Calculated properties

We ran r2SCAN+rVV10 on K3Ag3HgCl8 (R-3m, no. 166) and found that its average QTAIM charge of K is 0.84 e, its average QTAIM charge of Ag is 0.62 e, its average QTAIM charge of Hg is 0.92 e and its average QTAIM charge of Cl is -0.67 e.
We ran r2SCAN+U on NaMoF4 (P21/c, no. 14) and found that its average QTAIM charge of Na is 0.91 e, its average QTAIM charge of Mo is 2.18 e and its average QTAIM charge of F is -0.77 e.